| formula | space group | theory | result |
|---|---|---|---|
| monoclinic Br1 F2 K1 | C2/m, #12 | RS-DDH | calculated band gap 7.02 eV |
| cubic Ag1 Cu1 Sc1 Si1 | F-43m, #216 | r²SCAN | volume per atom 15.5 A^3/atom |